DFT results

At the PBE0-D3(BJ) level, the gas-phase reaction Al(SiH3)Cl2 → Al(SiH3)Cl + Cl shows a Al-Cl distance to the leaving ligand in the reactant of 2.091 Å, a total Wiberg-Mayer bond order to the leaving ligand of 0.96, a relaxed force constant of the bond that breaks of 256 N/m, a Bader charge on the leaving ligand in the reactant of -0.82 e and an electronic dissociation energy to unrelaxed fragments of 483 kJ/mol.

At the PBE0-D3(BJ) level, the gas-phase reaction AlCl2(OSiH3) → AlCl(OSiH3) + Cl shows a Al-Cl distance to the leaving ligand in the reactant of 2.073 Å, a total Wiberg-Mayer bond order to the leaving ligand of 0.96, a relaxed force constant of the bond that breaks of 277 N/m, a Bader charge on the leaving ligand in the reactant of -0.81 e and an electronic dissociation energy to unrelaxed fragments of 482 kJ/mol.